* an In vacancy with added H near the interface of amorphous HfO2 on amorphous In2O3, 0.8 Å into the amorphous In2O3 from interface 1: HSE06 (remark: one site in one model; includes a wider rearrangement of the stack; not checked against measurements) binding energy of H relative to interstitial H at 4.9 Å into the amorphous In$_2$O$_3$, positive for bound, E$_F$ at the a-In$_2$O$_3$ VBM -0.38 eV, energy to release H to an interstitial site 4.9 Å into amorphous In$_2$O$_3$, Fermi level at mid-gap of amorphous In$_2$O$_3$ -0.19 eV